Co6NiTi (Fm-3m) by OFR2 (remark: doubtful) => enthalpy of formation -0.07 eV per atom
Al6Co2Ni2RhRu (Pmm2) by MACE-MPA-0 (machine-learned potential) => enthalpy of formation -0.72 eV per atom
Fe2Ni3Pt5 (P4/mmm) by r2SCAN meta-GGA => enthalpy of formation -0.21 eV per atom
AgSeO3 (P21/m), sheet, 1 layer by r2SCAN+D3(BJ) => enthalpy of formation -0.40 eV per atom
MnPt8 (I4/mmm) by PET-OMat-S (machine-learned potential) => enthalpy of formation -0.18 eV per atom
Be4CdTe8Zn3 (P3m1) by HSE06 hybrid DFT => enthalpy of formation -0.49 eV per atom
NaIrS2 (P-3m1) by DFT (PBEsol) => enthalpy of formation -0.75 eV per atom
Sb3Se4 (R-3m), sheet, 1 layer by optB86b-vdW (remark: doubtful: it includes the strain energy of another functional's geometry) => enthalpy of formation -0.14 eV per atom